Calculated properties

[PBEsol] Pb2BeZnSe4 in Pmmm: density of states within about 0.2 eV of the Fermi level = 0.269 states/eV per atom